{"formula": "hexagonal BaLaAl₄", "sg": "P6/mmm, hexagonal", "case": "temperature: 300", "xc": "PET-MAD, anharmonic (SCPH), static frequency at 300 K, on a structure that the potential relaxed and DFT didn't", "lowest static optical phonon frequency at Γ (SCPH, ML potential, 300 K) [cm^-1]": 72}
{"formula": "AcGaGe", "sg": "I41md", "case": "temperature: 300", "xc": "PET-OMat, anharmonic (SCPH), static frequency at 300 K, on a structure that the potential relaxed and DFT didn't", "lowest static optical phonon frequency at Γ (SCPH, ML potential, 300 K) [cm^-1]": 23}